Simulation summary

With r²SCAN, we obtain for orthorhombic intermetallic Gd₂RhAu in Amm2, No. 38 an electron occupation of the 5d subshell per gadolinium atom of 2.1, a Gd 5d-band center vs. EF (occupied states) of -2.37 eV, an electron occupation of the 4f subshell per gadolinium atom of 7.0, a Gd 4f-band center vs. EF (occupied states) of -5.37 eV, an electron occupation of the 4d subshell per rhodium atom of 8.5 and a Rh 4d-band center vs. EF (occupied states) of -2.16 eV. Calculations on monoclinic intermetallic AuZn₂Ga in P2₁/m, No. 11 with r²SCAN yield an electron occupation of the 5d subshell per gold atom of 9.7, an Au 5d-band center vs. EF (occupied states) of -5.41 eV, an electron occupation of the 3d subshell per zinc atom of 10, a Zn 3d-band center vs. EF (occupied states) of -7.65 eV, an electron occupation of the 4s subshell per gallium atom of 1.5 and a Ga 4s-band center vs. EF (occupied states) of -6.39 eV. Calculations on tetragonal intermetallic AgIn₂Ga₉ in P4/mmm, No. 123 with r²SCAN yield an electron occupation of the 4s subshell per gallium atom of 1.2, a Ga 4s-band center vs. EF (occupied states) of -5.60 eV, an electron occupation of the 4p subshell per gallium atom of 1.9 and a Ga 4p-band center vs. EF (occupied states) of -4.06 eV. Calculations on bismuth iridate pyrochlore with r²SCAN yield an electron occupation of the 2p subshell per oxygen atom of 4.9 and an O 2p-band center vs. EF (occupied states) of -4.89 eV. Calculations on rhombohedral magnesium tin selenide (MgSn₃Se₄) in R3̄m, No. 166 with r²SCAN+rVV10 yield an electron occupation of the 5s subshell per tin atom of 1.9, a Sn 5s-band center vs. EF (occupied states) of -6.60 eV, an electron occupation of the 5p subshell per tin atom of 1.7, an electron occupation of the 4p subshell per selenium atom of 4.7 and a Se 4p-band center vs. EF (occupied states) of -3.81 eV. Calculations on tetragonal intermetallic La₂MnIn₈ in P4/mmm, No. 123 with r²SCAN yield an electron occupation of the 5s subshell per indium atom of 1.2, an In 5s-band center vs. EF (occupied states) of -5.32 eV, an electron occupation of the 5p subshell per indium atom of 1.9 and an In 5p-band center vs. EF (occupied states) of -2.72 eV. Calculations on Ca3YZr2N6 in C2/m with r²SCAN yield an electron occupation of the 4d subshell per yttrium atom of 1.5, an Y 4d-band center vs. EF (occupied states) of -1.77 eV, an electron occupation of the 4d subshell per zirconium atom of 2.1, a Zr 4d-band center vs. EF (occupied states) of -2.08 eV, an electron occupation of the 2p subshell per nitrogen atom of 4.4 and a N 2p-band center vs. EF (occupied states) of -1.44 eV. Calculations on cubic intermetallic HfRhBi in F4̄3m, No. 216 with r²SCAN yield an electron occupation of the 6p subshell per bismuth atom of 3.5 and a DOS-weighted average of E − E_VBM over occupied Bi 6p states of -3.51 eV. Calculations on monoclinic radium strontium selenide (RaSr₄Se₅) in C2/m, No. 12 with r²SCAN+rVV10 yield an electron occupation of the 4p subshell per selenium atom of 5.5 and a DOS-weighted average of E − E_VBM over occupied Se 4p states of -1.07 eV. With r²SCAN, we obtain for rhombohedral intermetallic HfW₂Mn₉ in R3̄m, No. 166 an electron occupation of the 5d subshell per hafnium atom of 3.3, a Hf 5d-band center vs. EF (occupied states) of -2.32 eV, an electron occupation of the 5d subshell per tungsten atom of 5.1, a W 5d-band center vs. EF (occupied states) of -2.47 eV, an electron occupation of the 3d subshell per manganese atom of 5.7 and a Mn 3d-band center vs. EF (occupied states) of -2.82 eV. Calculations on monoclinic potassium cadmium zinc germanide (K₄CdZnGe₂) in C2/m, No. 12 with r²SCAN yield an electron occupation of the 4s subshell per germanium atom of 1.7, a DOS-weighted average of E − E_VBM over occupied Ge 4s states of -7.51 eV, an electron occupation of the 4p subshell per germanium atom of 4.0 and a DOS-weighted average of E − E_VBM over occupied Ge 4p states of -1.28 eV. With r²SCAN+U, we obtain for Fe19Si12O48 in P-1 an electron occupation of the 3d subshell per iron atom of 5.9, a DOS-weighted average of E − E_VBM over occupied Fe 3d states of -5.50 eV, an electron occupation of the 3p subshell per silicon atom of 0.9, a DOS-weighted average of E − E_VBM over occupied Si 3p states of -6.14 eV, an electron occupation of the 2p subshell per oxygen atom of 5.2 and a DOS-weighted average of E − E_VBM over occupied O 2p states of -4.71 eV.